DFT results

N-doped amorphous In-Ga-O (one N_O, In:Ga = 1:1), at an O site originally bonded to Ga at 1.84 Å, Ga at 1.84 Å, In at 2.18 Å, Fermi level at the conduction band minimum, against ½N2 and ½O2 by hybrid DFT (HSE06) (remark: a learned potential made the glass; not checked against measurements, and a related check on crystals missed; one site in one model; includes a lasting rearrangement of the glass) → E_form, charge state +1 4.87 eV
wurtzite GaN with Mg on 8.33% of the cation sites and Si on 8.33% of the cation sites, (0001) film at -2% biaxial strain, one quasi-random Ga40Mg4Si4N48 cell by r2SCAN+rVV10 → average volume per cation 21.78 Å^3, c/a ratio 1.678, mean wurtzite internal parameter u 0.3719, mean of the two in-plane normal stresses (positive in tension) -9.4 GPa